crystal, symmetry, theory, volume [A^3/atom]
orthorhombic LaSc15Mo8O48, Fmm2, r2SCANh, 11.8